Computed values

RPBE ΔSCF on r²SCAN+rVV10 geometries predicts that a surface Ru atom (bonded to 9 Ru, and to C and Zr of the adsorbate; 0.2 Å above the adsorbate-free surface's top heavy atom) beside intact adsorbed ZrCp(NMe2)3 on adsorbate-free Ru(0001) (coverage 0.99 × 10¹⁴ cm⁻²) (remark: its lab check passed, but had no case like this; partly dissociated, with a bond stretched by over 18%) has a Ru 3d5/2 binding energy (referenced to the Fermi level, calibrated to one measured line) of 279.70 eV and a Ru 3d5/2 core-level shift with respect to the substrate line of -0.29 eV.